r²SCAN+rVV10 predicts that the band of the Si-O stretch of OH bonded to Si (mixed with the motion of the slab's own bonds; the higher in wavenumber of 2 such; 2 modes per cell) at the reacting site after the step O-H* + Mo(NtBu)2(NMe2)2 → O-Mo(NtBu)2(NMe2)* + HNMe2 on (101)-oriented alpha-cristobalite SiO$_{2}$ with 4.9 Q3 Si-OH surface sites per nm² (1.6 nm² cell) (remark: not checked against measurements; the product may have lower forms) has an out-of-plane IR intensity per cell of 80 km/mol.